Calculated properties

r²SCAN run on Al_Ru substitutional defect at the coincidence-site interface of RuAl(110) and cubic (3C) SiC(111) with Si termination, SiC strained 0.8% and -1.3% to fit a 13:20 surface-cell match at 16.1°, antisite density one per 1.64 nm² (remark: not checked against measurements; an idealized interface, with no sites tried inside the SiC; the host has moments that may be an artifact) finished: min E_seg vs. substitutional solute in bulk RuAl (E_seg < 0: segregation favored) = -0.29 eV
r²SCAN run on Σ5 (210)[001] symmetric tilt coincidence-site-lattice boundary in CsCl-type RuAl with Mo occupying the Al site, replacing the least crowded aluminum atom, one solute atom for every 1.19 nm² (remark: not checked against measurements) finished: ΔE_seg from a substitutional site in bulk RuAl (negative = attractive) = -0.01 eV
GGA-PBEsol run on Co substituting for Al at the coincidence interface of RuAl(110) with N-terminated TiN(111), one solute atom per 1.64 nm², matched at 13:21 surface cells, rotated by 11.3°, TiN strained by 1.7% and -1.2% (remark: not checked against measurements; an idealized interface, with no sites tried inside the TiN) finished: min E_seg vs. substitutional solute in bulk RuAl (E_seg < 0: segregation favored) = -0.17 eV
r²SCAN run on RuAl(110)/SiO2(0001) coincidence interface (α-quartz, O-terminated), Co on Ru site, on the most strongly compressed Ru site, 1.26 nm²/solute, 10:6 matched surface cells, rotated 0°, SiO2 strained by 1.1%/-1% (remark: not checked against measurements; an idealized interface, with no sites tried inside the SiO2; the partner has distorted; the host has moments that may be an artifact; the interface was relaxed in a higher electronic state) finished: ΔE_seg from a substitutional site in bulk RuAl (negative = attractive) = -0.27 eV